DFT results

At the r²SCAN molecular dynamics level, one impact of a neutral 25 eV Br atom on clean (-111) surface of monoclinic HfO2 (incident along the normal, aimed at a point 0.1 Å from the highest Hf atom, on a line that passes 1.69 Å from O at the top and 0.10 Å from Hf 0.9 Å below the top, slab at 0 K) (remark: one trajectory, not a mean) shows a greatest depth of the Br (below the host's highest atom, negative above it) of -0.64 Å, a closest approach of the projectile to any Hf atom of 1.66 Å and a closest approach of the projectile to any O atom of 1.97 Å.
According to PBEsol molecular dynamics, one impact of a neutral 25 eV Br atom on clean Si(100) surface with the p(2×2) buckled-dimer reconstruction (incident along the normal, on a line that passes 1.79 Å from Si at the top and 0.84 Å from Si 1.4 Å below the top, slab at 0 K) (remark: not checked against measurements; one trajectory, not a mean) has a greatest depth of the Br (below the host's highest atom, negative above it) of 3.59 Å and a greatest recoil energy of any of the slab's atoms of 6.10 eV.